Computed values

Ti2VC3 in P-3m1 was studied in r2SCAN, where its crystallographic density D_x equals 5.22 g/cc, its decomposition energy ΔE_d (compound minus competing phases) equals 15 meV per atom, its atomisation energy per atom equals 6.98 eV atom⁻¹ and its N(E_F) equals 0.35 per eV per atom.
Within r2SCAN, Na2Ti4O9 in C2/m, monoclinic is found to have a crystallographic density D_x of 3.43 g/cc, a decomposition energy ΔE_d (compound minus competing phases) of 28 meV per atom and an atomisation energy per atom of 6.16 eV atom⁻¹.
BaHfSe3 in P-1, triclinic was studied in r2SCAN+rVV10, where its crystallographic density D_x equals 6.48 g/cc, its decomposition energy ΔE_d (compound minus competing phases) equals 43 meV per atom and its atomisation energy per atom equals 5.30 eV atom⁻¹.
BaIrAl3 in Imma, orthorhombic was studied in r2SCAN+rVV10, where its crystallographic density D_x equals 6.18 g/cc, its decomposition energy ΔE_d (compound minus competing phases) equals 2 meV per atom, its atomisation energy per atom equals 4.83 eV atom⁻¹ and its N(E_F) equals 0.23 per eV per atom.
Within r2SCAN, CdNi2TeO6 in R3, rhombohedral is found to have a crystallographic density D_x of 6.70 g/cc, a decomposition energy ΔE_d (compound minus competing phases) of 7 meV per atom and an atomisation energy per atom of 4.18 eV atom⁻¹.
CsBSe3 in P2_1/c, monoclinic was studied in r2SCAN, where its crystallographic density D_x equals 4.25 g/cc, its decomposition energy ΔE_d (compound minus competing phases) equals -8 meV per atom and its atomisation energy per atom equals 3.59 eV atom⁻¹.
Ir4AgB3 in Pmmm, orthorhombic was studied in r2SCAN, where its crystallographic density D_x equals 15.79 g/cc, its atomisation energy per atom equals 6.44 eV atom⁻¹ and its N(E_F) equals 0.327 per eV per atom.
Within r2SCAN+U, Ti7RuV16O32 in I-42m, tetragonal is found to have a crystallographic density D_x of 4.72 g/cc, a decomposition energy ΔE_d (compound minus competing phases) of 84 meV per atom and a N(E_F) of 0.21 per eV per atom.
PtB in R-3m, rhombohedral was studied in r2SCAN, where its crystallographic density D_x equals 14.69 g/cc, its decomposition energy ΔE_d (compound minus competing phases) equals 13 meV per atom, its atomisation energy per atom equals 6.14 eV atom⁻¹ and its N(E_F) equals 0.19 per eV per atom. Experiment gives PtB (hexagonal, P63/mmc) a density of 17.25 g/cm³ (theoretical density).
Within r2SCAN, V6MnGa in Pm-3, cubic is found to have a crystallographic density D_x of 6.78 g/cc, a decomposition energy ΔE_d (compound minus competing phases) of 27 meV per atom, an atomisation energy per atom of 4.43 eV atom⁻¹ and a N(E_F) of 0.55 per eV per atom.
Sr3InO in Pm-3m, cubic was studied in r2SCAN+rVV10, where its crystallographic density D_x equals 4.71 g/cc, its decomposition energy ΔE_d (compound minus competing phases) equals -14 meV per atom, its atomisation energy per atom equals 3.76 eV atom⁻¹ and its N(E_F) equals 0.37 per eV per atom.
BiSb3O4Br4 in Amm2 was studied in r2SCAN+rVV10, where its crystallographic density D_x equals 6.57 g/cc, its decomposition energy ΔE_d (compound minus competing phases) equals 16 meV per atom and its atomisation energy per atom equals 3.52 eV atom⁻¹.
Within r2SCAN+rVV10, Ga2Si2O7 in C2/c, monoclinic is found to have a crystallographic density D_x of 4.26 g/cc, a decomposition energy ΔE_d (compound minus competing phases) of 23 meV per atom and an atomisation energy per atom of 5.86 eV atom⁻¹.
BaAl2O4 in Pnma, orthorhombic was studied in r2SCAN, where its crystallographic density D_x equals 5.15 g/cc and its atomisation energy per atom equals 5.95 eV atom⁻¹. In the lab, BaAl2O4 (P63) shows a density of 3.99 g/cm³.
Within r2SCAN+rVV10, Hg2ZnSe3 in Cc, monoclinic is found to have a crystallographic density D_x of 7.33 g/cc, a decomposition energy ΔE_d (compound minus competing phases) of 23 meV per atom, an atomisation energy per atom of 2.30 eV atom⁻¹ and a N(E_F) of 0.00 per eV per atom.
Within r2SCAN, natisite-type Na2TiGeO5 is found to have a crystallographic density D_x of 3.61 g/cc, a decomposition energy ΔE_d (compound minus competing phases) of -12 meV per atom and an atomisation energy per atom of 5.21 eV atom⁻¹. In the lab, it shows a density of 3.56 g/cm³ (single crystal, X-ray density, X-ray diffraction).
TlCdHfF7 in Cmcm was studied in r2SCAN, where its crystallographic density D_x equals 6.53 g/cc, its decomposition energy ΔE_d (compound minus competing phases) equals -1 meV per atom and its atomisation energy per atom equals 4.78 eV atom⁻¹.
MgZr3N4 in I4/mmm, tetragonal was studied in PBEsol, where its crystallographic density D_x equals 6.41 g/cc, its decomposition energy ΔE_d (compound minus competing phases) equals 12 meV per atom and its N(E_F) equals 0.22 per eV per atom.
Eu3NbO6 in P2_1/c, monoclinic was studied in r2SCAN, where its crystallographic density D_x equals 7.49 g/cc, its decomposition energy ΔE_d (compound minus competing phases) equals -68 meV per atom and its atomisation energy per atom equals 6.25 eV atom⁻¹.
VCr2Si in P42/mmc was studied in r2SCAN, where its crystallographic density D_x equals 6.51 g/cc, its decomposition energy ΔE_d (compound minus competing phases) equals 35 meV per atom, its atomisation energy per atom equals 4.39 eV atom⁻¹ and its N(E_F) equals 0.60 per eV per atom.
Within r2SCAN, AgAlSnS4 in P4_122, tetragonal is found to have a crystallographic density D_x of 4.38 g/cc, a decomposition energy ΔE_d (compound minus competing phases) of 16 meV per atom and an atomisation energy per atom of 3.79 eV atom⁻¹.
Hf5MnZn4 in P4/mmm, tetragonal was studied in r2SCAN, where its crystallographic density D_x equals 11.63 g/cc, its decomposition energy ΔE_d (compound minus competing phases) equals 19 meV per atom, its atomisation energy per atom equals 4.31 eV atom⁻¹ and its N(E_F) equals 0.32 per eV per atom.
ScPd6Bi in P4/mmm was studied in r2SCAN, where its crystallographic density D_x equals 11.26 g/cc, its decomposition energy ΔE_d (compound minus competing phases) equals -4 meV per atom, its atomisation energy per atom equals 4.42 eV atom⁻¹ and its N(E_F) equals 0.23 per eV per atom.
Within r2SCAN+U, BaMn2Si2O7 in C2/c, monoclinic is found to have a crystallographic density D_x of 4.15 g/cc and a decomposition energy ΔE_d (compound minus competing phases) of -5 meV per atom.